Simulation summary

r2SCAN+rVV10 predicts that an F atom (bonded to Al of the surface) of reacted NF3 (split into N (on Al and Ni) and 3 × F (on Al)) on bare NiAl(110) (coverage 1.08 per nm²) (remark: other products may be lower) has a r(F_ads–Al_surf) of 1.67 Å and a vertical distance above the highest heavy atom of the adsorbate-free surface of 2.0 Å.
r2SCAN+rVV10 predicts that an F atom (bonded to Al and Ru of the surface) of reacted XeF2 (split into Xe (on Ru), F (on Al) and F (on Al and Ru)) on clean (110)-oriented RuAl surface (surface coverage 1.00 nm⁻²) (remark: other products may be lower) has a r(F_ads–Al_surf) of 1.76 Å, a r(F_ads–Ru_surf) of 2.41 Å and a vertical distance above the highest heavy atom of the adsorbate-free surface of 1.5 Å.
r2SCAN+rVV10 predicts that a surface F atom (bonded to Al, and to Hf of the adsorbate; 0.2 Å below the adsorbate-free surface's top heavy atom; one of 2 alike) beside intact adsorbed HfCl4 on AlN(0001), with three F for every four top Al atoms (coverage 1.00 per nm²) (remark: the slab has an unscreened polarization field; a bond of the surface opens) has a bonded F–Al distance of 1.72 Å and an interatomic distance of the F-Hf bond (substrate to adsorbate) of 2.12 Å.